Calculated properties

Formula; System; Method; Remark; Result
vacant O site near the boundary between non-crystalline HfO₂ and non-crystalline InGaZnO₄; 1.0 Å deep in a-InGaZnO₄, measured from interface 1; TASK; "one site in one model; one charge is only metastable; the glass itself may hold the carrier; includes a wider rearrangement of the stack; a lower structure may be missing; the same calculation in HSE06 missed its lab check"; thermodynamic transition level ε(+2/0) relative to the valence band maximum of amorphous InGaZnO₄ 2.73 eV
isolated Ca⁰–Tl⁰ atom pair; lowest electronic state found, relative to the separated-atom limit; scalar-relativistic r2SCAN; "not checked against measurements; lacks spin-orbit coupling, which matters here"; E_int at R = 2.8 Å -0.512 eV
gas-phase reaction B(vinyl)3 → BH(vinyl)2 + C2H2; -; r2SCAN-D4//PBE0-D3(BJ); not checked against measurements; H_TS − H_reactants at 298 K, single step 217.8 kJ/mol
a-In–Ga–Zn–O with cation ratio In:Ga:Zn = 3:1:2; "In atom (bonded to 6 O; 3.92 Å from the defect) at an O vacancy (charge 0; the missing O was bonded to 2 In, 1 Ga and 1 Zn; nearest metals In at 1.5 Å, In at 1.7 Å, Ga at 2.3 Å, Zn at 2.9 Å and Ga at 3.4 Å)"; HSE06 on r2SCAN geometries; "such values missed their lab check, which had only other elements; a learned potential made the glass; includes a lasting rearrangement of the glass"; indium-115 quadrupolar coupling C_Q 259 MHz
SiH3(NEt2) adsorbed on bare Rh(111); coverage 1.01 per nm², reacted: split into SiC4H10N (on Rh) and 3 × H (on Rh), 3 Si-H bonds opened; r2SCAN+rVV10; -; dispersion component of the adsorption energy from the nonlocal correlation functional -0.64 eV
β-Ga2O3 (C2/m) with Nb on 2.5% of the Ga sites (9.5×10²⁰ cm⁻³); periodic array of neutral dopants, site beside 6 O, at the undoped r2SCAN lattice, site symmetry m, no spin-orbit coupling; r²SCAN; "not checked against measurements; the band is ill-defined, so it's taken as rigid; dopant states pin the Fermi level, so the carrier count is an estimate"; Fermi level position above the CBM 0.754 eV
the aqueous conversion of [NbO(C2H4NO2)(OH)2(H2O)] (distorted octahedral, singlet, ligand bound by 1 amine N and 1 carboxyl O) to [NbO(C2H5NO2)(OH)3(H2O)] (octahedral, singlet, ligand bound by 1 carboxyl O, protonated at amine N); "balanced by liquid water; ligand, in any protonation state: glycinate"; PBE0-D3(BJ)/SMD//B3LYP-D4 with no outer waters; not checked against measurements; ΔG°(25 °C) 22.8 kJ/mol
am-InGaZnO₄; "Zn atom (neighbours O at 1.91, 1.93 and 1.95 Å; nearest metal In at 2.92 Å; 2.03 Å from the defect) at an O vacancy (charge +1; the missing O was bonded to 1 In and 3 Zn; nearest metals Zn at 2.0 Å, In at 2.1 Å, Zn at 2.2 Å, Zn at 2.5 Å and Zn at 3.4 Å)"; LAK on r2SCAN geometries; "a learned potential made the glass; it may ionize in a larger cell; this form is never the stable one in HSE06"; "atomic s spin population ρ_s in the PAW sphere 0.009 electrons; spin-up minus spin-down p occupancy of the atom's PAW sphere 0.009 electrons; l = 2 spin population in the atom's PAW augmentation sphere 0.007 electrons"
fluorinated α-Al₂O₃ (0001) surface with an F coverage of 15.3 nm⁻²; "ligand transfer F* + BCl3 → Cl* + BFCl2, which hands Cl to a top Al atom (originally bonded to 3 O and 3 F; already with 2 Cl in place of as many F), surface unit cell of 1.37 nm²"; ωB97M-V//r2SCAN+rVV10; "not checked against measurements; a surface atom is also pulled from its site"; reaction energy before product desorption, relative to the separated reactants 1.13 eV
CH₃-functionalized a-SiO₂ with 4.1 Si-CH₃ sites per nm²; "C atom (in C6H10; bonded to 2 H and 2 C; one of 2 alike) of reacted 3-hexyne (turned into C7H13 (with CH3 from the slab, on Si)), surface coverage 0.69 nm⁻²"; HSE06 ΔSCF on r2SCAN+rVV10 geometries; "its lab check passed, but had no case like this; one small patch, and a learned potential made the glass; other products may be lower"; C 1s core-level binding energy (CLBE, from the surface's pre-adsorption vacuum level, aligned to one measured peak) 289.45 eV
SiH2(NEt2)2 adsorbed on Ru(0001), with a full layer of H in fcc hollows; coverage 0.63 per nm², intact; rev-vdW-DF2; "not checked against measurements; at best metastable, as a reacted form is lower in r2SCAN+rVV10"; adsorption energy E_ads (negative = exothermic) -0.68 eV
NH₂ adsorbate on a distorted, bare cubic TaN(100) slab; molecularly adsorbed at 0.65 per nm²; vdW-DF2; "the thin slab distorts; the surface is metastable, as it has a lower form"; length of the shortest adsorbate-to-surface N-Ta bond 2.29 Å
a-Ta₂O₅ (4.7 OH/nm²); "reaction O-H* + Hf(NMe2)4 → O-Hf(NMe2)3* + HNMe2 (Hf(NMe2)4 = tetrakis(dimethylamido)hafnium) at a full inhibitor layer of (dimethylamino)trimethylsilane (bound by SiMe3(NMe2) + H* → SiC3H9* + C2H7N; 3.9 per nm²), 1.27 nm² surface unit cell"; optB88-vdW//r2SCAN+rVV10; "not checked against measurements; from a constrained structure, not a true saddle; one patch of a glass that a learned potential made; the slab has a lower form"; "apparent activation energy relative to the separated reactants 4.56 eV; activation energy from the adsorbed state 5.52 eV"
TiO₂ in the rutile structure with Hf occupying 1 of the Ti sites in 8 formula units; P1 structure, (110) film constrained to the SnO₂ lattice; GGA-PBEsol; "not checked against measurements; functionals give different space groups; for one orientation of the dopants"; "strain energy referenced to the fully relaxed, stress-free cell 211.1 meV per formula unit; ½(σ_11 + σ_22) in the film plane (positive when tensile) 13.9 GPa; basal-parameter misfit strain imposed on the film plane (+ tensile, − compressive) 2.98 %; film in-plane strain set through cell parameter c (positive in tension) 7.89 %"
bare Cu(111); "reaction ethanedithiol → C2H5S2* + H* (by S-H scission; ethanedithiol = 1,2-ethanedithiol), 0.88 nm² cell"; rev-vdW-DF2//r2SCAN+rVV10; r2SCAN+rVV10 missed its lab check on barriers; "activation energy from the adsorbed state 0.37 eV; apparent activation energy relative to the separated reactants -0.57 eV"
dissociation of adsorbed cyclo[CH₂CHCHCHCHCH] into adsorbed C₆H₆ and H on the W(110) surface; -; rev-vdW-DF2; not checked against measurements; reaction energy for separately adsorbed reactants and products -0.84 eV